First-principles data

1. pair of neutral Te and Bi atoms in vacuum, lowest state found, head-on (180° c.m. scattering), c.m. energies: scalar-relativistic CCSD(T) (remark: not checked against measurements) distance of closest approach r0 at E = 300 eV 1.058 Å
2. pair of neutral Sn and Hg atoms in vacuum, lowest state found, head-on (180° c.m. scattering), c.m. energies: scalar-relativistic PBE0 (remark: not checked against measurements) distance of closest approach r0 at E = 1000 eV 0.768 Å, distance of closest approach r0 at E = 3000 eV 0.565 Å
3. pair of neutral Br and La atoms in vacuum, lowest state found, head-on (180° c.m. scattering), c.m. energies: scalar-relativistic MP2 (remark: not checked against measurements) distance of closest approach r0 at E = 1000 eV 0.691 Å, distance of closest approach r0 at E = 3000 eV 0.4863 Å
4. an isolated pair of neutral La and Os atoms, lowest electronic state found, head-on collision, by centre-of-mass energy: scalar-relativistic ωB97M-V (remark: not checked against measurements) distance of closest approach r0 at E = 1000 eV 0.765 Å, distance of closest approach r0 at E = 3000 eV 0.566 Å